Simulation summary

| compound | space group | case | method | result | expt. |
|---|---|---|---|---|---|
| Mg3YAu4 | P4/mmm | - | r2SCAN meta-GGA | density 10.31 g/cm³; mean distance to the nearest neighbour 2.883 Å; lattice constant a 4.732 Å; lattice constant c 6.834 Å; mean distance from the Au site to its 14 nearest neighbours 3.113 Å | - |
| Zr4Al5B3 (zirconium aluminum boride) | P-6m2, No. 187 | - | r2SCAN meta-GGA | density 4.841 g/cm³; mean distance to the nearest neighbour 2.369 Å; lattice constant a 7.591 Å; lattice constant c 3.659 Å; mean distance from B to its 3 nearest neighbours 2.142 Å; mean distance from Al to its 3 nearest neighbours 2.226 Å | - |
| BeTlAlSe4 (beryllium thallium aluminum selenide) | I-4, No. 82 | - | r2SCAN meta-GGA | density 5.314 g/cm³; mean distance to the nearest neighbour 2.335 Å; lattice constant a 5.701 Å; lattice constant c 10.70 Å; mean distance from the Tl site to its 4 nearest neighbours 2.674 Å | - |
| Zr2TeSe3Cl4 | Cm | - | r²SCAN+D3(BJ) | density 4.401 g/cm³; mean distance to the nearest neighbour 2.498 Å; lattice constant a 6.503 Å; lattice constant b 12.34 Å; lattice constant c 7.010 Å; β of the conventional cell 112.5 ° | - |
| Y2Te3 (yttrium telluride) | R-3c, No. 167 | - | r2SCAN meta-GGA | density 5.187 g/cm³; mean distance to the nearest neighbour 3.059 Å; lattice constant a 7.685 Å; lattice constant c 21.05 Å; mean distance from the Y site to its 6 nearest neighbours 3.084 Å | - |
| PtAg2CuAl4 intermetallic | P3m1, No. 156 | - | r2SCAN meta-GGA | density 7.621 g/cm³; mean distance to the nearest neighbour 2.550 Å; lattice constant a 4.263 Å; lattice constant c 8.060 Å; mean distance from the Pt site to its 11 nearest neighbours 2.715 Å | - |
| CaSb2TiO6 | R3, No. 146 | - | r2SCAN meta-GGA | density 4.657 g/cm³; mean distance to the nearest neighbour 1.980 Å; lattice constant a 5.840 Å; mean distance from Sb to its 3 nearest neighbours 2.014 Å | - |
| Zr2N (zirconium nitride) | P4_2/mnm, No. 136 | - | r2SCAN meta-GGA | density 6.734 g/cm³; mean distance to the nearest neighbour 2.270 Å; lattice constant a 5.416 Å; lattice constant c 3.304 Å; mean distance from the Zr site to its 3 nearest neighbours 2.271 Å | - |
| Ti2Ru intermetallic | Cmcm, No. 63 | - | r2SCAN meta-GGA | density 7.173 g/cm³; mean distance to the nearest neighbour 2.599 Å; lattice constant a 3.092 Å; lattice constant b 13.29 Å; lattice constant c 4.434 Å; shortest distance from Ru to another atom 2.579 Å | - |
| ordered Pt5Sn0.5Ge0.5 | P-1, No. 2 | - | r2SCAN meta-GGA | density 18.93 g/cm³; mean distance to the nearest neighbour 2.677 Å; lattice constant a 4.795 Å; lattice constant b 6.200 Å; lattice constant c 6.933 Å; mean distance from Ge to its 12 nearest neighbours 2.790 Å | - |
| TaS (tantalum sulfide) | I4_1md, No. 109 | - | r2SCAN meta-GGA | density 11.54 g/cm³; mean distance to the nearest neighbour 2.500 Å; lattice constant a 3.311 Å; lattice constant c 11.19 Å; mean distance from the Ta site to its 6 nearest neighbours 2.511 Å | TaS (phase not stated): density = 9.2 g/cm³ |
| Hf3VN4 (hafnium vanadium nitride) | Pmmm, No. 47 | - | r2SCAN meta-GGA | density 11.93 g/cm³; mean distance to the nearest neighbour 2.222 Å; lattice constant a 3.184 Å; lattice constant b 4.467 Å; lattice constant c 6.288 Å; mean distance from the V site to its 6 nearest neighbours 2.232 Å | - |
| La3NiAg2 intermetallic | P4/mmm, No. 123 | - | DFT (PBEsol) | density 7.812 g/cm³; mean distance to the nearest neighbour 3.126 Å; lattice constant a 3.612 Å; lattice constant c 11.26 Å; mean distance from the La site to its first shell of neighbours 3.350 Å | - |
| Al2In5AsSb6 | R3m, No. 160 | - | r2SCAN meta-GGA | density 5.227 g/cm³; mean distance to the nearest neighbour 2.723 Å; lattice constant a 4.514 Å; lattice constant c 77.41 Å; mean distance from the Al site to its 4 nearest neighbours 2.693 Å | - |
| ordered Cs0.5Rb0.5LiZnO2 | C222, No. 21 | - | r2SCAN meta-GGA | density 4.849 g/cm³; mean distance to the nearest neighbour 2.233 Å; lattice constant a 4.990 Å; lattice constant b 11.75 Å; lattice constant c 4.989 Å; mean distance from Rb to its 22 nearest neighbours 3.404 Å | - |
| CaO2 (calcium oxide) | C2/c, No. 15 | - | r2SCAN meta-GGA | density 3.154 g/cm³; mean distance to the nearest neighbour 1.790 Å; lattice constant a 6.768 Å; lattice constant b 3.636 Å; lattice constant c 6.996 Å; β of the conventional cell 118.2 ° | CaO2 (I4/mmm): density = 3.23 g/cm³ |
| Ga2ZnSiO6 | P-3m1, No. 164 | - | r²SCAN+D3(BJ) | density 5.176 g/cm³; mean distance to the nearest neighbour 1.850 Å; lattice constant a 2.939 Å; lattice constant c 14.10 Å; mean distance from the Si site to its 6 nearest neighbours 1.887 Å | - |
| SrCaN2H | P-1 | - | r2SCAN meta-GGA | density 3.210 g/cm³; mean distance to the nearest neighbour 1.934 Å; lattice constant a 4.143 Å; lattice constant b 6.367 Å; lattice constant c 6.579 Å; mean distance from Sr to its 7 nearest neighbours 2.582 Å | - |
| BiK2YSeS3 | Pm, No. 6 | - | r2SCAN meta-GGA | density 4.176 g/cm³; mean distance to the nearest neighbour 2.896 Å; lattice constant a 7.179 Å; lattice constant b 4.123 Å; lattice constant c 7.777 Å; β of the conventional cell 107.8 ° | - |
| Sc2CuPdAl2 intermetallic | C2/m, No. 12 | - | r2SCAN meta-GGA | density 5.221 g/cm³; mean distance to the nearest neighbour 2.711 Å; lattice constant a 8.859 Å; lattice constant b 5.252 Å; lattice constant c 5.286 Å; β of the conventional cell 125.7 ° | - |
| Sn2PbSi (tin lead silicide) | C2/m, No. 12 | - | r2SCAN meta-GGA | density 6.071 g/cm³; mean distance to the nearest neighbour 2.671 Å; lattice constant a 15.12 Å; lattice constant b 4.480 Å; lattice constant c 7.750 Å; β of the conventional cell 99.85 ° | - |
| InSb (indium antimonide) | - | +1% (001) biaxial strain | r2SCAN meta-GGA | density 5.521 g/cm³; mean distance to the nearest neighbour 2.849 Å; shortest distance from In to its first shell of neighbours 2.849 Å; longest distance from In to its first shell of neighbours 2.849 Å; strain normal to the (001) plane -1.062 % | unstrained InSb (F-43m): density = 5.775 g/cm³ (298 K) |
| Zn3SSe2 | P3m1, No. 156 | - | r2SCAN meta-GGA | density 4.930 g/cm³; mean distance to the nearest neighbour 2.397 Å; lattice constant a 3.936 Å; lattice constant c 19.39 Å; mean distance from the Zn site to its 4 nearest neighbours 2.415 Å | - |
| TiPtPd2 intermetallic | P4/mmm, No. 123 | - | r2SCAN meta-GGA | density 12.70 g/cm³; mean distance to the nearest neighbour 2.743 Å; lattice constant a 3.879 Å; lattice constant c 3.960 Å; mean distance from the Ti site to its 12 nearest neighbours 2.762 Å | - |
| PbCd5Te5S | R3 | - | DFT (PBEsol) | density 5.931 g/cm³; mean distance to the nearest neighbour 2.713 Å; lattice constant a 8.040 Å; lattice constant c 21.60 Å; mean distance from S to its 4 nearest neighbours 2.567 Å; mean distance from Te to its 4 nearest neighbours 2.876 Å | - |
| NaCdP (sodium cadmium phosphide) | P6_3/mmc, No. 194 | - | r2SCAN meta-GGA | density 4.079 g/cm³; mean distance to the nearest neighbour 2.762 Å; lattice constant a 4.360 Å; lattice constant c 8.228 Å; mean distance from the Na site to its 12 nearest neighbours 3.251 Å | - |
| HfAg2Zn intermetallic | Fm-3m, No. 225 | - | r2SCAN meta-GGA | density 11.04 g/cm³; mean distance to the nearest neighbour 2.821 Å; lattice constant a 6.516 Å; mean distance from the Ag site to its 8 nearest neighbours 2.821 Å | - |
| ordered In0.8Al0.2P | Imm2, No. 44 | - | r2SCAN meta-GGA | density 4.329 g/cm³; mean distance to the nearest neighbour 2.480 Å; lattice constant a 4.111 Å; lattice constant b 20.58 Å; lattice constant c 5.814 Å; mean distance from the P site to its 4 nearest neighbours 2.520 Å | - |
| LiZrPdIn intermetallic | F-43m, No. 216 | - | r2SCAN meta-GGA | density 7.688 g/cm³; mean distance to the nearest neighbour 2.819 Å; lattice constant a 6.511 Å; mean distance from the Zr site to its 8 nearest neighbours 2.819 Å | - |
| TiZr2S2Se4 | P3m1, No. 156 | - | r²SCAN+rVV10 | density 4.786 g/cm³; mean distance to the nearest neighbour 2.591 Å; lattice constant a 3.675 Å; lattice constant c 18.10 Å; mean distance from the Ti site to its 6 nearest neighbours 2.533 Å | - |
| In2S3 (indium sulfide) | C2/m, No. 12 | - | r2SCAN meta-GGA | density 4.662 g/cm³; mean distance to the nearest neighbour 2.579 Å; lattice constant a 6.571 Å; lattice constant b 11.39 Å; lattice constant c 6.594 Å; β of the conventional cell 109.8 ° | In2S3 (β, I41/amd): density = 4.63 g/cm³ (300 K) |
| CaLiYIn intermetallic | F-43m, No. 216 | - | r2SCAN meta-GGA | density 3.846 g/cm³; mean distance to the nearest neighbour 3.276 Å; lattice constant a 7.565 Å; mean distance from the Y site to its 8 nearest neighbours 3.276 Å | - |